Compound, Case, Method, Remark, Result
"Si(100)-(2×1), with one H on each dimer atom", "etch step (*Si)2SiF2 + F2(g) → (*Si)SiF3 + *SiF (F2 breaking the Si-Si back bond; once the site has reacted with 1 HF), 1.18 nm² cell", r2SCAN+rVV10, -, "zero-point energy correction to the reaction energy, from separated reactants to product 0.08 eV"
the gas-phase reaction Al(CH3)F2 → AlF2 + CH3, -, a collision-limit estimate on ωB97M-V//PBE0-D3(BJ) with Lindemann falloff, not checked against measurements, log10 of the upper limit to the rate constant in s⁻¹ at 300 °C in 100 Pa of N2 -15.9